Computed values

HfNiAs (space group P6_3/mmc, no. 194) | HSE06 | formation enthalpy: -0.91 eV/atom
SrYPt2 (space group Amm2, no. 38) | PET-MAD-S 1.6 (machine-learned potential) | formation enthalpy: -1.05 eV/atom
Sr2AlFeO6 (space group Fm-3m, no. 225) | LDA (remark: not the ground state) | formation enthalpy: -2.99 eV/atom
BaPd2Sb (space group R-3m, no. 166) | revTPSS | formation enthalpy: -0.73 eV/atom
TaIr (space group Cmcm, no. 63) | HSE06 | formation enthalpy: -0.77 eV/atom
In5BiS2Se2Te5 (space group Cm, no. 8) | rVV10 | formation enthalpy: -0.35 eV/atom
ordered Mg0.75Cd0.25B2 (space group P6/mmm, no. 191) | BEEF-vdW | formation enthalpy: 0.05 eV/atom
CrTiAs2 (space group P-3m1, no. 164) | r2SCAN | formation enthalpy: -0.74 eV/atom